Computed values

r²SCAN+D3(BJ) run on C26H10N4O4 (P-1, #2) finished: ΔHf = 0.03 eV per atom
DFT-HSE06 run on ordered CsBaAs0.5Sb0.5 (P4mm, #99) (remark: doubtful: it includes the strain energy of another functional's geometry) finished: ΔHf = -0.87 eV per atom